The (100) facet of Ta-Ir compound TaIr8 in I4/mmm (8.2 Å film) was studied in DFT-r2SCAN, where its electron work function equals 4.79 eV. Within DFT-r2SCAN, the (010) facet of CaPdGe (calcium palladium germanide) in P21/c (5.7 Å film) is found to have an electron work function of 3.56 eV. Antimony incorporated on the tin sublattice in Ba-Pt-Ga-Sn compound BaPtGaSn2 in I4mm (5% Sb) was studied in DFT-r2SCAN, where its electronic density of states near the Fermi level (within about 0.4 eV) equals 0.350 states/eV per atom. Within r2SCAN+SOC, zinc incorporated on the silver sublattice in Ag-Cu compound AgCu7 in Fmmm (1 in 4) (remark: doubtful: it includes the strain energy of another functional's geometry) is found to have a substitutional energy of -0.76 eV. A neutral Si-on-Ge antisite in TaWGe2Si2 in P4/mmm (24-atom cell, from the pure elements) was studied in DFT-HSE06 (remark: doubtful: it includes the strain energy of another functional's geometry), where its energy of formation equals -0.43 eV. Within DFT-r2SCAN, aluminum incorporated on the germanium sublattice (site 1 of 3) in La2Ni3PtGe4 (lanthanum nickel platinum germanide) in C222 (1 in 12) is found to have a lattice constant a of 5.941 angstrom, a unit cell dimension b of 5.953 angstrom, a length of lattice vector c of 9.953 angstrom, an average distance from the impurity site to the 4 nearest atoms of 2.450 angstrom and a lattice volume change on a per-atom basis of 0.022 %. Fe substituting for Ta in Ca2Ta2O7 in Fd-3m (1 in 8) was studied in DFT-PBEsol, where its total spin magnetic moment of the cell equals 3 Bohr magnetons and its highest spin moment of any atom equals 2.108 Bohr magnetons. Within DFT-HSE06, CaCu3SiGe3O12 in R-3 is found to have a cell volume per atom of 9.1 A^3/atom. Within DFT-PBEsol, the (10-10) surface of CoPdSn2 in P-3m1 (10.2 Å film) is found to have an average distance from each atom to its closest neighbor of 2.553 angstrom, a slab thickness between the outermost nuclei of 8.585 angstrom and a shortest interatomic contact of 2.476 angstrom. Within SCAN+rVV10, ordered NbTe0.25Se0.75S in Pm is found to have an electronic density of states near the Fermi level (within about 0.4 eV) of 0.688 states/eV per atom. Neutral antisite molybdenum on the zirconium sublattice in ZrMoSeTe3 in P3m1 (24-atom cell, from the pure elements) was studied in optB86b-vdW (remark: doubtful: it includes the strain energy of another functional's geometry), where its energy of formation equals 2.19 eV. Within MS-PBEl, Cd4Au4InSn3 in P-43m is found to have a cell volume per atom of 23.2 A^3/atom. Within DFT-r2SCAN, the (11-20) facet of Fe-Co-Ni compound Fe2Co2Ni in R3m (7.4 Å film) is found to have an electronic density of states near the Fermi level (within about 0.2 eV) of 0.760 states/eV per atom, a spin polarisation near the Fermi level of -55.35 % and a highest spin moment of any atom of 3.236 Bohr magnetons. Within DFT-HSE06, SrBiCuS3 (strontium bismuth copper sulfide) in Cmcm (remark: doubtful: the k-points may have missed a band edge, or a crossing of bands) is found to have a computed electronic band gap of 2.46 eV. ordered SrTe0.5Se2.5 in Cmm2 was studied in AM05, where its cell volume per atom equals 26.3 A^3/atom. Within DFT-HSE06, chlorine incorporated on the sulfur sublattice (site 1 of 3) in Ba2TeS4 in P21/m (1 in 16) is found to have a computed maximum bandgap in the neighbourhood of the Fermi energy of 1.664 eV, a computed energy gap between occupied and unoccupied states of 0.133 eV, a total spin magnetic moment of the cell of 1 Bohr magnetons and a highest spin moment of any atom of 0.082 Bohr magnetons.